Relaxed structures from a DFT study of these cases:
- an O vacancy with added H near the interface of orthorhombic Hf0.5Zr0.5O2(100) on amorphous SiO2
- an O vacancy near the interface of orthorhombic Hf0.5Zr0.5O2(100) on amorphous SiO2

They can include metastable forms and reference structures, such as a clean host or a free molecule. Learned potentials proposed many of the starting structures, and made any amorphous part.

A periodic cell (HHf25O173Si37Zr25, charge +2, net moment 1 μB), relaxed in HSE06:
261
Lattice="11.3069 0 0 0.0483 11.343 0 0 0 25.8547" pbc="T T T"
O 2.892 5.986 0.125
O 11.2 10.251 0.053
O 6.733 1.077 0.233
O 4.983 7.644 0.218
O 7.29 8.848 0.24
O 9.309 1.908 0.317
O 0.365 6.773 0.284
O 4.884 4.116 0.428
O 2.455 10.899 0.356
Zr 2.422 1.825 0.94
Hf 1.11 4.968 0.919
Zr 9.126 4.127 0.956
Hf 3.567 9.255 0.972
Zr 11.298 8.578 1.176
Zr 4.653 5.84 1.271
Zr 6.832 10.672 1.275
Hf 10.469 0.601 1.43
Hf 5.917 2.784 1.393
Hf 8.235 7.392 1.372
O 4.239 1.621 1.8
O 8.794 10.756 1.758
O 10.924 3.733 1.856
O 6.596 6.202 1.867
O 1.872 8.461 1.856
O 2.031 3.409 2.449
O 5.31 10.105 2.393
O 0.929 1.102 2.464
O 7.699 3.336 2.458
O 9.9 7.94 2.54
O 3.209 5.599 2.637
O 8.895 5.622 2.589
O 4.164 7.93 2.645
O 11.041 10.23 2.689
O 6.473 1.034 2.785
O 0.715 6.191 2.927
O 7.485 8.713 2.94
O 5.303 4.059 3.024
O 9.807 1.635 3.114
O 3.007 10.778 3.056
Zr 4.578 0.515 3.6
Zr 0.266 2.862 3.597
Zr 7.067 5.13 3.64
Zr 2.423 7.344 3.576
Zr 9.267 9.714 3.689
Hf 5.652 8.609 3.935
Hf 7.963 1.826 4.019
Hf 3.439 4.1 3.999
Hf 10.315 6.323 3.993
Hf 1.255 10.902 3.977
O 3.542 2.021 4.495
O 10.367 4.275 4.52
O 5.848 6.556 4.477
O 1.286 8.818 4.507
O 8.128 11.117 4.535
O 9.599 8.119 5.041
O 5.088 10.361 5.019
O 0.538 1.308 5.051
O 7.319 3.583 5.067
O 2.781 5.844 5.107
O 1.695 3.584 5.224
O 8.489 5.856 5.224
O 3.987 8.101 5.285
O 10.735 10.399 5.276
O 6.249 1.31 5.404
O 4.709 4.297 5.729
O 0.2 6.565 5.709
O 6.999 8.85 5.653
O 2.496 11.125 5.732
O 9.214 2.062 5.75
Zr 0.093 8.655 6.242
Zr 2.332 1.839 6.257
Zr 9.139 4.107 6.26
Zr 4.61 6.356 6.258
Zr 6.889 10.881 6.269
Hf 10.399 0.662 6.59
Hf 1.39 5.177 6.62
Hf 8.162 7.469 6.562
Hf 3.666 9.703 6.585
Hf 5.897 2.908 6.663
O 6.46 6.315 7.123
O 1.942 8.582 7.124
O 4.135 1.826 7.217
O 10.973 4.024 7.165
O 8.702 10.91 7.175
O 0.854 1.194 7.647
O 9.911 8.019 7.637
O 5.401 10.293 7.638
O 7.673 3.471 7.703
O 3.159 5.724 7.688
O 8.831 5.75 7.847
O 11.064 10.28 7.848
O 2.023 3.457 7.913
O 4.28 8.039 7.935
O 6.474 1.255 8.075
O 0.771 6.352 8.33
O 7.543 8.667 8.315
O 9.807 1.787 8.415
O 5.309 4.079 8.429
O 3.052 10.863 8.376
Zr 2.461 7.51 8.842
Zr 4.676 0.662 8.927
Zr 0.2 2.941 8.897
Zr 7.029 5.282 8.858
Zr 9.253 9.79 8.869
Hf 10.246 6.495 9.189
Hf 1.205 10.948 9.171
Hf 7.991 1.923 9.319
Hf 3.481 4.117 9.267
Hf 5.74 8.772 9.26
O 5.91 6.733 9.745
O 1.228 8.887 9.667
O 10.403 4.447 9.805
O 8.195 11.249 9.881
O 3.593 2.049 10.011
O 0.623 1.332 10.233
O 2.667 5.853 10.249
O 9.629 8.201 10.236
O 7.404 3.748 10.342
O 5.201 10.529 10.252
O 8.46 6.016 10.433
O 10.708 10.505 10.435
O 1.605 3.62 10.52
O 3.968 8.284 10.656
O 6.351 1.495 10.838
O 7.038 8.964 11.025
O 9.298 2.278 11.082
O 4.667 4.262 11.146
O 0.098 6.593 11.111
O 2.366 11.071 11.095
Zr 4.508 6.37 11.26
Zr 9.169 4.325 11.439
Zr 0.082 8.738 11.439
Zr 2.193 1.817 11.538
Zr 6.883 10.917 11.609
Hf 10.189 0.594 11.805
Hf 1.394 5.225 11.76
Hf 6.109 3.155 11.935
Hf 8.187 7.532 11.912
Hf 3.342 9.703 12.141
O 1.818 8.521 12.22
O 6.267 6.264 12.359
O 8.449 0.049 12.569
O 10.937 4.17 12.593
O 0.432 1.771 12.777
O 2.598 3.432 12.897
O 2.845 6.175 12.875
O 9.81 8.339 12.859
O 8.868 5.816 12.983
O 10.988 10.452 13.034
O 5.258 10.759 13.043
O 7.723 3.701 13.176
O 5.279 2.045 13.326
O 3.069 0.748 13.37
Si 11.304 3.048 13.722
O 7.237 8.113 13.66
H 2.522 0.124 13.904
Si 4.67 0.688 13.918
Si 6.241 6.903 13.889
Si 10.324 9.358 14.048
Si 8.13 4.969 14.177
O 2.808 9.751 14.168
O 4.735 7.226 14.337
Si 3.318 6.446 14.429
Si 2.563 3.672 14.525
O 10.266 2.325 14.711
O 0.973 3.92 14.674
O 0.307 8.684 14.723
O 6.812 5.684 14.791
O 3.416 4.949 15.018
Si 1.855 8.903 15.17
O 9.194 9.638 15.154
O 2.376 7.37 15.311
O 9.128 4.862 15.429
O 4.718 0.692 15.535
O 2.877 2.421 15.466
O 0.166 0.264 15.93
Si 10.681 1.656 16.152
Si 4.078 1.927 16.425
O 9.514 7.35 16.381
O 5.06 3.204 16.552
Si 9.2 8.928 16.638
O 1.748 9.624 16.62
Si 9.506 5.78 16.746
O 9.286 1.334 16.864
O 0.276 2.652 17.058
Si 0.493 10.513 17.126
O 10.894 5.157 17.266
O 7.459 3.102 17.417
O 7.782 9.113 17.428
O 10.457 9.624 17.394
Si 5.992 3.623 17.805
O 3.574 1.505 17.901
O 8.527 5.558 17.977
Si 8.595 2.174 18.057
Si 11.076 3.782 18.116
O 6.023 5.2 18.184
O 0.796 0.01 18.461
O 9.72 3.127 18.739
Si 7.079 8.879 18.905
O 7.928 1.092 19.024
Si 7.32 5.805 18.991
O 5.482 2.781 19.076
O 5.462 8.976 19.162
O 0.771 4.145 19.317
O 7.378 7.363 19.328
Si 4.194 1.863 19.377
O 1.231 6.794 19.626
O 7.763 9.936 19.905
Si 0.323 10.9 19.932
O 0.622 9.331 19.959
O 10.066 11.165 19.989
Si 8.447 0.007 20.099
O 4.651 0.509 20.098
Si 1.181 5.33 20.329
O 7.475 5 20.376
O 3.09 8.566 20.369
O 3.263 2.635 20.461
Si 1.534 8.137 20.491
Si 4.684 8.707 20.585
O 2.663 5.09 20.9
O 0.961 0.367 21.132
O 5.093 4.312 21.263
O 5.242 7.391 21.348
O 8.131 0.638 21.523
Si 3.57 3.898 21.46
O 0.207 5.42 21.63
O 5.015 9.886 21.648
Si 4.662 0.116 21.675
Si 6.622 4.544 21.672
O 1.006 7.879 22.005
O 7.269 3.155 22.167
O 3.25 0.378 22.361
Si 1.678 0.605 22.546
O 5.749 0.998 22.483
Si 7.255 1.575 22.461
O 6.57 5.705 22.811
Si 0.454 6.556 22.772
Si 5.53 6.953 22.879
O 1.384 2.082 23.146
O 3.332 3.675 23.051
O 4.155 6.617 23.652
O 10.417 6.703 23.656
O 6.224 8.161 23.738
O 1.22 10.887 23.675
O 1.643 6.205 23.798
O 8.035 1.403 23.866
Si 2.48 2.817 24.123
Si 2.862 6.901 24.611
O 3.292 1.719 24.971
O 2.715 8.434 25.115
Si 10.209 6.424 25.249
Si 5.92 8.659 25.222
Si 7.915 1.919 25.345
Si 1.14 11.082 25.256
O 1.853 3.552 25.49
O 10.692 4.784 25.536
O 5.243 10.083 25.609
O 7.43 3.418 25.702
O 0.593 1.202 25.793
O 8.659 5.888 25.822
O 9.705 7.965 25.841

A periodic cell (HHf25O173Si37Zr25, net moment 1 μB), relaxed in HSE06:
261
Lattice="11.3069 0 0 0.0483 11.343 0 0 0 25.8547" pbc="T T T"
O 2.908 5.94 0.104
O 11.225 10.197 0.052
O 6.77 1.013 0.227
O 4.994 7.592 0.184
O 7.308 8.793 0.206
O 9.336 1.853 0.282
O 0.393 6.733 0.269
O 2.483 10.864 0.34
O 4.902 4.062 0.426
Zr 2.437 1.788 0.936
Zr 9.152 4.076 0.964
Hf 1.132 4.938 0.964
Hf 3.587 9.225 0.993
Zr 11.325 8.527 1.183
Zr 4.674 5.797 1.263
Zr 6.869 10.607 1.282
Hf 10.487 0.559 1.437
Hf 5.936 2.73 1.4
Hf 8.254 7.338 1.367
O 8.826 10.711 1.742
O 4.259 1.555 1.769
O 10.952 3.666 1.849
O 6.621 6.147 1.849
O 1.897 8.405 1.851
O 2.058 3.348 2.446
O 5.325 10.036 2.369
O 0.964 1.041 2.452
O 7.73 3.269 2.452
O 9.926 7.878 2.533
O 3.228 5.533 2.62
O 8.925 5.564 2.569
O 4.194 7.855 2.605
O 11.061 10.179 2.684
O 6.485 0.97 2.793
O 0.743 6.124 2.897
O 7.51 8.688 2.887
O 5.336 3.997 3.013
O 3.029 10.695 3.012
O 9.833 1.582 3.104
Zr 4.585 0.442 3.59
Zr 0.3 2.8 3.615
Zr 7.108 5.061 3.645
Zr 2.47 7.294 3.587
Zr 9.308 9.646 3.701
Hf 5.684 8.548 3.915
Hf 7.989 1.762 4.043
Hf 3.482 4.038 4.008
Hf 10.356 6.256 4
Hf 1.279 10.844 3.98
O 5.88 6.497 4.439
O 3.592 1.96 4.474
O 10.414 4.215 4.509
O 1.308 8.761 4.48
O 8.177 11.053 4.525
O 0.572 1.247 5.038
O 9.641 8.053 5.025
O 5.133 10.303 4.994
O 7.351 3.519 5.056
O 2.827 5.783 5.092
O 1.744 3.515 5.217
O 8.536 5.777 5.187
O 3.995 8.052 5.205
O 10.775 10.342 5.284
O 6.331 1.233 5.449
O 7.048 8.776 5.578
O 9.265 2.001 5.738
O 4.745 4.222 5.719
O 0.264 6.506 5.682
O 2.548 11.073 5.684
Zr 4.65 6.314 6.243
Zr 2.378 1.777 6.277
Zr 9.17 4.039 6.286
Zr 0.144 8.601 6.265
Zr 6.945 10.785 6.273
Hf 8.212 7.391 6.548
Hf 10.436 0.608 6.631
Hf 1.445 5.115 6.63
Hf 3.712 9.658 6.565
Hf 5.914 2.834 6.701
O 6.508 6.213 7.063
O 1.997 8.551 7.103
O 4.18 1.722 7.212
O 11.022 3.988 7.157
O 8.729 10.873 7.206
O 0.905 1.124 7.622
O 9.976 7.925 7.602
O 5.454 10.23 7.624
O 7.693 3.411 7.69
O 3.228 5.654 7.68
O 8.863 5.675 7.808
O 4.372 7.957 7.768
O 2.084 3.388 7.902
O 11.079 10.212 7.86
O 6.506 1.199 8.158
O 7.592 8.593 8.173
O 0.864 6.264 8.305
O 9.842 1.78 8.404
O 5.32 3.983 8.437
O 3.123 10.794 8.351
Zr 2.607 7.449 8.843
Zr 0.262 2.886 8.922
Zr 7.03 5.226 8.861
Zr 9.268 9.716 8.904
Zr 4.73 0.591 9.003
Hf 10.341 6.386 9.139
Hf 5.775 8.705 9.195
Hf 1.281 10.839 9.198
Hf 3.494 4.066 9.323
Hf 8.034 1.889 9.384
O 5.818 6.627 9.641
O 1.309 8.769 9.637
O 10.405 4.364 9.808
O 8.468 11.289 9.991
O 3.689 2.028 10.061
O 0.641 1.249 10.164
O 9.773 8.111 10.165
O 7.427 3.712 10.337
O 2.833 5.844 10.269
O 5.323 10.445 10.257
O 8.514 5.972 10.361
O 3.983 8.207 10.371
O 10.814 10.354 10.429
O 1.645 3.573 10.5
O 7.335 8.996 10.65
O 6.435 1.401 10.923
O 0.179 6.53 11.004
O 4.755 4.407 11.098
O 2.357 10.94 11.051
O 9.283 2.268 11.15
Zr 4.503 6.554 11.42
Zr 0.282 8.647 11.443
Zr 9.186 4.301 11.479
Zr 2.193 1.678 11.564
Hf 10.157 0.482 11.704
Hf 8.407 7.586 11.696
Zr 6.965 10.749 11.719
Hf 6.055 3.146 11.903
Hf 1.398 5.199 11.864
O 6.462 6.653 12.082
O 1.982 8.468 12.308
Hf 3.394 9.832 12.529
O 10.911 4.012 12.595
O 8.551 11.341 12.635
O 0.376 1.602 12.683
O 9.969 8.28 12.823
O 2.513 3.341 12.914
O 8.882 5.944 12.947
O 3.138 5.993 12.898
O 11.055 10.416 13.012
O 3.255 0.666 13.069
O 7.431 4.043 13.136
O 4.716 8.1 13.069
O 5.426 10.822 13.149
O 7.327 8.746 13.177
O 5.353 2.153 13.422
Si 6.22 7.625 13.413
Si 0.061 2.873 13.69
O 0.862 5.931 13.688
Si 4.679 0.778 13.868
H 4.97 4.561 13.855
Si 10.4 9.33 14.018
Si 7.828 5.374 14.05
Si 2.305 6.149 14.341
O 2.791 9.856 14.4
Si 2.103 3.404 14.524
O 6.669 6.479 14.513
O 10.236 2.29 14.693
O 0.341 8.693 14.81
O 9.222 9.598 15.103
O 2.639 4.794 15.18
O 2.551 7.412 15.296
Si 1.879 8.897 15.293
O 8.588 5.04 15.428
O 4.669 0.74 15.501
O 2.655 2.25 15.496
O 0.119 0.203 15.959
Si 10.629 1.598 16.114
Si 3.944 1.903 16.388
O 9.422 7.368 16.41
O 4.861 3.247 16.529
Si 9.144 8.952 16.604
Si 9.302 5.792 16.683
O 9.214 1.296 16.811
O 1.685 9.531 16.786
O 0.213 2.619 17.022
O 10.7 5.047 16.988
Si 0.431 10.477 17.17
O 7.327 3.054 17.322
O 7.698 9.152 17.368
O 10.362 9.632 17.434
Si 5.878 3.627 17.724
O 3.533 1.457 17.898
Si 8.485 2.151 17.964
Si 10.938 3.786 17.99
O 5.979 5.205 18.093
O 8.521 5.557 18.054
O 0.708 0.014 18.493
O 9.602 3.118 18.643
Si 6.993 8.899 18.84
O 7.837 1.081 18.962
O 5.4 2.83 19.04
Si 7.235 5.807 18.958
O 5.379 9.016 19.129
O 0.595 4.255 19.19
Si 4.152 1.863 19.349
O 7.259 7.375 19.256
O 1.159 6.84 19.604
O 7.694 9.929 19.859
O 0.527 9.352 20.018
Si 0.225 10.921 19.958
O 9.969 11.191 20.012
Si 8.345 0.017 20.058
O 4.678 0.551 20.108
O 7.358 5.012 20.349
Si 1.079 5.356 20.258
O 3.192 2.61 20.431
O 3.025 8.597 20.358
Si 1.471 8.162 20.497
Si 4.623 8.734 20.56
O 2.56 5.051 20.803
O 0.849 0.393 21.16
O 4.988 4.329 21.246
O 5.188 7.414 21.315
Si 3.469 3.886 21.419
O 7.984 0.645 21.472
Si 6.52 4.545 21.646
O 0.15 5.426 21.594
O 4.961 9.902 21.633
Si 4.616 0.134 21.675
O 0.979 7.864 22.013
O 7.165 3.157 22.144
O 3.177 0.387 22.3
O 5.669 0.997 22.547
Si 7.172 1.581 22.463
Si 1.614 0.602 22.552
O 6.507 5.709 22.777
Si 0.436 6.528 22.765
Si 5.482 6.969 22.847
O 3.232 3.674 23.01
O 1.318 2.068 23.168
O 4.115 6.62 23.614
O 10.406 6.655 23.656
O 6.197 8.164 23.702
O 1.211 10.854 23.672
O 8.015 1.416 23.83
O 1.634 6.173 23.776
Si 2.439 2.8 24.123
Si 2.843 6.875 24.611
O 3.279 1.694 24.929
O 2.703 8.404 25.118
Si 5.925 8.624 25.209
Si 7.931 1.874 25.337
Si 10.227 6.375 25.257
Si 1.157 11.037 25.259
O 1.853 3.521 25.505
O 10.717 4.744 25.55
O 5.255 10.044 25.606
O 7.445 3.369 25.707
O 0.609 1.156 25.79
O 8.675 5.834 25.809
O 9.725 7.916 25.841

A periodic cell (Hf25O174Si37Zr25), relaxed in r2SCAN:
261
Lattice="11.3069 0 0 0.0483 11.343 0 0 0 25.8547" pbc="T T T"
O 11.136 10.27 0.022
O 2.861 5.999 0.121
O 6.683 1.076 0.195
O 4.935 7.644 0.193
O 7.252 8.844 0.231
O 9.266 1.882 0.263
O 0.335 6.774 0.275
O 2.402 10.9 0.324
O 4.843 4.11 0.387
Zr 2.382 1.836 0.942
Zr 9.088 4.112 0.938
Hf 1.083 4.976 0.947
Hf 3.525 9.279 0.99
Zr 11.265 8.594 1.161
Zr 4.618 5.839 1.276
Zr 6.801 10.681 1.266
Hf 10.425 0.615 1.425
Hf 5.868 2.781 1.365
Hf 8.207 7.387 1.366
O 8.765 10.751 1.727
O 4.211 1.593 1.766
O 10.894 3.679 1.812
O 6.576 6.194 1.83
O 1.839 8.436 1.833
O 0.902 1.086 2.447
O 7.658 3.311 2.422
O 1.996 3.403 2.438
O 5.268 10.072 2.358
O 9.88 7.922 2.53
O 3.151 5.58 2.623
O 8.871 5.606 2.569
O 4.139 7.896 2.604
O 11.008 10.23 2.661
O 6.427 1.017 2.774
O 0.665 6.134 2.909
O 7.458 8.69 2.921
O 5.256 4.057 2.981
O 2.965 10.723 2.985
O 9.754 1.621 3.096
Zr 4.527 0.494 3.596
Zr 0.229 2.86 3.609
Zr 7.042 5.112 3.636
Zr 2.401 7.337 3.591
Zr 9.249 9.695 3.696
Hf 5.624 8.583 3.903
Hf 7.916 1.806 4.02
Hf 3.403 4.095 4.01
Hf 10.282 6.306 4.003
Hf 1.219 10.89 3.96
O 3.489 2.012 4.44
O 5.803 6.535 4.434
O 10.312 4.255 4.496
O 1.214 8.802 4.467
O 8.08 11.091 4.499
O 0.485 1.291 5.021
O 7.265 3.557 5.04
O 9.554 8.103 5.044
O 5.061 10.326 4.975
O 2.73 5.828 5.104
O 1.652 3.574 5.229
O 8.452 5.837 5.221
O 3.914 8.084 5.19
O 10.696 10.399 5.259
O 6.218 1.273 5.417
O 6.951 8.799 5.632
O 9.168 2.036 5.735
O 4.674 4.269 5.689
O 0.162 6.54 5.705
O 2.481 11.11 5.656
Zr 2.284 1.824 6.265
Zr 9.076 4.087 6.292
Zr 4.582 6.361 6.253
Zr 0.051 8.652 6.264
Zr 6.865 10.831 6.271
Hf 3.65 9.682 6.535
Hf 10.355 0.652 6.602
Hf 8.12 7.441 6.598
Hf 5.84 2.883 6.673
Hf 1.339 5.168 6.652
O 6.442 6.26 7.088
O 1.924 8.564 7.076
O 4.083 1.803 7.171
O 10.92 4.008 7.154
O 8.67 10.894 7.158
O 0.81 1.168 7.61
O 9.891 7.974 7.647
O 5.367 10.282 7.599
O 7.615 3.448 7.689
O 3.125 5.702 7.677
O 4.318 8 7.768
O 11.027 10.256 7.824
O 1.957 3.44 7.946
O 8.781 5.726 7.886
O 6.384 1.285 8.17
O 5.227 4.08 8.337
O 7.516 8.649 8.295
O 3.027 10.821 8.281
O 9.73 1.802 8.421
O 0.721 6.295 8.357
Zr 2.51 7.518 8.829
Zr 0.12 2.948 8.943
Zr 6.954 5.224 8.905
Zr 9.222 9.779 8.908
Zr 4.602 0.611 8.967
Hf 10.2 6.473 9.222
Hf 1.212 10.918 9.16
Hf 3.448 4.11 9.26
Hf 5.696 8.799 9.259
Hf 7.93 1.885 9.407
O 1.215 8.838 9.628
O 5.819 6.703 9.689
O 10.285 4.422 9.857
O 8.2 11.256 9.869
O 3.657 2.138 9.99
O 0.562 1.312 10.142
O 5.332 10.57 10.209
O 2.705 5.858 10.25
O 3.903 8.2 10.317
O 9.588 8.184 10.263
O 7.294 3.694 10.358
O 10.778 10.44 10.39
O 8.365 6.028 10.488
O 1.546 3.658 10.616
O 4.796 4.521 10.887
O 2.425 11.104 10.93
O 6.915 8.863 11.04
O 6.323 1.466 11.136
O 0.132 6.603 11.111
O 9.18 2.21 11.177
Zr 4.483 6.513 11.249
Zr 2.195 1.724 11.519
Zr 8.976 4.3 11.499
Zr 0.207 8.728 11.459
Hf 10.176 0.501 11.712
Hf 1.339 5.245 11.811
Hf 8.226 7.624 11.937
Zr 6.833 10.846 11.889
Hf 5.768 3.104 12.09
O 1.896 8.694 12.331
O 8.761 10.737 12.298
O 6.124 6.459 12.424
O 0.262 1.849 12.563
O 3.545 3.269 12.633
O 10.776 4.293 12.647
O 2.863 6.228 12.844
O 9.935 8.287 12.887
Hf 2.929 10.354 12.913
O 8.724 5.872 13.024
O 11.171 10.459 13.076
O 4.893 10.829 13.096
O 7.47 3.808 13.192
O 2.499 0.874 13.255
Si 0.107 3.099 13.544
O 7.23 8.272 13.691
O 5.345 2.126 13.755
O 1.507 3.927 13.797
O 7.001 0.152 13.881
Si 6.177 7.11 13.937
Si 10.385 9.373 14.037
Si 5.514 0.584 14.222
Si 3.096 3.525 14.183
Si 7.948 5.045 14.2
Si 3.335 6.441 14.422
O 4.645 7.412 14.361
O 10.731 2.53 14.847
O 3.697 4.909 14.817
O 2.729 9.683 14.753
O 6.715 5.876 14.852
O 0.249 8.619 14.865
O 9.21 9.654 15.112
O 2.983 2.46 15.384
O 8.955 4.838 15.447
O 2.29 7.149 15.417
Si 1.733 8.699 15.504
O 4.856 0.604 15.73
O 0.295 0.179 16.014
Si 10.98 1.667 16.197
Si 4.121 1.903 16.4
O 9.437 7.332 16.377
O 5.117 3.181 16.584
Si 9.086 8.923 16.567
O 9.486 1.446 16.749
Si 9.467 5.749 16.718
O 1.479 9.298 17.006
O 10.901 5.095 17.109
O 0.545 2.637 17.167
O 7.62 9.073 17.296
Si 0.342 10.431 17.254
O 7.54 3.066 17.436
O 10.213 9.678 17.471
Si 6.061 3.555 17.827
O 3.532 1.576 17.892
Si 8.746 2.167 17.979
Si 11.182 3.807 18.076
O 8.628 5.529 18.061
O 6.09 5.134 18.211
O 0.541 0.052 18.535
O 9.841 3.123 18.712
Si 7.007 8.864 18.809
O 8.139 1.003 18.887
Si 7.364 5.788 19.004
O 5.547 2.7 19.1
O 5.405 8.98 19.139
O 0.828 4.271 19.277
O 7.335 7.361 19.259
Si 4.176 1.878 19.362
O 1.284 6.881 19.656
O 7.734 9.909 19.79
O 0.64 9.392 20.033
Si 0.24 10.937 20.047
O 4.556 0.501 20.097
Si 8.45 11.311 20.081
Si 1.211 5.409 20.337
O 7.526 5.054 20.43
O 9.995 11.064 20.353
O 3.279 2.688 20.459
O 3.103 8.659 20.472
Si 1.556 8.205 20.559
Si 4.709 8.755 20.608
O 2.673 5.147 20.95
O 0.951 0.496 21.126
O 5.108 4.375 21.213
O 5.26 7.419 21.343
O 7.827 0.658 21.392
Si 3.594 3.942 21.467
O 0.191 5.469 21.605
Si 4.616 0.14 21.682
Si 6.623 4.591 21.688
O 5.111 9.938 21.65
O 1.006 7.913 22.06
O 7.243 3.197 22.2
O 3.196 0.289 22.381
Si 7.136 1.613 22.448
O 5.596 1.129 22.514
Si 1.651 0.655 22.558
O 6.544 5.73 22.845
Si 0.435 6.569 22.784
Si 5.502 6.98 22.885
O 1.42 2.149 23.137
O 3.398 3.705 23.063
O 4.108 6.643 23.621
O 10.386 6.707 23.646
O 6.194 8.19 23.732
O 1.121 10.941 23.652
O 7.973 1.365 23.812
O 1.618 6.177 23.801
Si 2.52 2.858 24.136
Si 2.826 6.914 24.612
O 3.301 1.726 24.964
O 2.659 8.451 25.095
Si 10.18 6.42 25.244
Si 5.877 8.671 25.223
Si 1.079 11.104 25.242
Si 7.869 1.905 25.299
O 1.86 3.579 25.489
O 10.672 4.781 25.52
O 7.394 3.412 25.642
O 5.196 10.097 25.586
O 0.552 1.231 25.774
O 8.624 5.883 25.794
O 9.668 7.968 25.82
